| Formula | Symmetry | Case | experiment | Method | Work function [eV] |
|---|---|---|---|---|---|
| CsLa2Au3Si3 | P-6m2, no. 187 | (0001) surface | - | DFT (PBE) | 1.18 |
| NaLaPd2 | Fm-3m | (111) surface | - | r2SCAN meta-GGA | 2.94 |
| CaLaTa2N4 | P2/m, no. 10 | (001) surface | - | DFT (PBE) | 3.07 |
| LaPd | Fm-3m, no. 225 | (100) surface | - | DFT (PBE) | 3.18 |
| TiPS | Immm | (103) surface | - | DFT (PBE) | 5.03 |
| Ca2PrMg4Ge4 | Immm, no. 71 | (011) surface | - | r2SCAN meta-GGA | 2.36 |
| Ni2ZrGa | P63/mmc, no. 194 | (10-10) surface, NM calculation | - | r2SCAN meta-GGA | 4.11 |
| Mo (molybdenum) | - | (310) surface | work function 4.13 eV ((310) face, relative to emitter average, field emission) | DFT (PBE) | 3.85 |